First-principles data

ScGa2AlO6 (R3, rhombohedral) / PBE (remark: doubtful) / hole mass (harmonic mean over directions): 1.931 m_e
Mg2ScNbO6 (P4/mmm, tetragonal) / PBEsol / hole mass (harmonic mean over directions): 1.711 m_e
Na2MgSi2O6 (R-3) / PBE+D4 (remark: doubtful) / hole mass (harmonic mean over directions): 8.236 m_e
Sr3VMnO8 (R3m, rhombohedral), +3% biaxial strain in the (0001) plane / TPSS / hole mass (harmonic mean over directions): 3.836 m_e / largest spin moment on one atom: 1.553 μB
Cs2CdSe2O6 (R-3m, rhombohedral), -0.75% biaxial strain in the (10-10) plane / PBE (remark: doubtful) / hole mass (harmonic mean over directions): 2.333 m_e
Y2C2N4O (C2/c), -0.5% biaxial strain in the (001) plane / PBE / hole mass (harmonic mean over directions): 1.536 m_e / energy relative to the unstrained cell: 0.454 meV/atom / mean in-plane stress, positive in tension: -1.027 GPa
Zn2SeTe (P3m1), -3.6% uniaxial strain along [0001] / GLLB-SC / hole mass (harmonic mean over directions): 0.301 m_e
Si5GeN8 (Cc, monoclinic), +2.25% shear strain between [001] and [010] / r2SCAN (remark: doubtful) / hole mass (harmonic mean over directions): 1.391 m_e
BaAl2SnO6 (R32, rhombohedral), at 1.5 GPa / PBE (remark: doubtful) / hole mass (harmonic mean over directions): 1.184 m_e
BaSrZr2O6 (Amm2), +0.5% uniaxial strain along [001] / PBEsol (remark: doubtful) / hole mass (harmonic mean over directions): 1.330 m_e
rhombohedral BiFeO3 (R3c), +1.5% biaxial strain in the (0001) plane / TPSS / hole mass (harmonic mean over directions): 3.410 m_e / largest spin moment on one atom: 3.762 μB; vs measured: unstrained BiFeO3 (R3c): ordered moment = 3.8 μB (for Fe, approximate)
TlRbH2 (P4/mmm, tetragonal) / r2SCAN / hole mass (harmonic mean over directions): 0.436 m_e / shear modulus (Hill average): 10.10 GPa / Young's modulus (Hill average): 26.17 GPa / elastic constant C11: 55.38 GPa / elastic constant C12: 4.98 GPa